Simulation summary

Q: What does r2SCAN+rVV10 give for the band of the O-H stretch of OH bonded to Si (2 modes per cell) at the reacting site after the step Hf-O-H* + HfCl4 → Hf-O-HfCl3* + HCl (earlier: HfCl4 binds at O-H and loses Cl as HCl, then H2O replaces the grafted group's Cl with OH, releasing HCl (three times)) on Q³ α-cristobalite SiO2(101) surface (4.9 SiOH nm⁻²) (A_cell = 1.6 nm²) (remark: not checked against measurements; the product may have lower forms)?
A: The I_IR per cell (E ⊥ surface) is 17 km/mol.